| Formula | Space group | Theory | Mean Bader charge (Nb) [e] | Mean Bader charge (C) [e] | Mean Bader charge (Sb) [e] |
|---|---|---|---|---|---|
| Nb$_2$CSb$_2$ | R$\bar{3}$m, #166 | r²SCAN+rVV10 | 1.32 | -1.89 | -0.38 |